1. the reaction AlH3Br* + TaBr4* → TaHBr4* + AlH2Br* on Al-terminated Al3Ta(110): RPBE//rev-vdW-DF2 (remark: this method puts whole depositions too far uphill) reaction energy E_rxn, non-interacting separate adsorbates -0.01 eV
2. amorphous InGaZnO4 quenched at 270 K/ps, O atom (neighbours Zn at 1.89 Å (which has 4 O), Zn at 1.95 Å (5 O), In at 2.02 Å (5 O); 3.09 Å from the defect) at an O vacancy (charge +2; the missing O was bonded to 1 In, 1 Ga and 2 Zn; nearest metals In at 2.4 Å, Zn at 2.4 Å, Ga at 2.6 Å, Zn at 3.0 Å and Zn at 3.2 Å): r2SCAN ΔSCF (remark: not checked against measurements; a learned potential made the glass; without the cell's charged background, about 0.2 eV higher per unit of positive charge) O 1s BE shift vs. mean O BE of the defect-free film -0.94 eV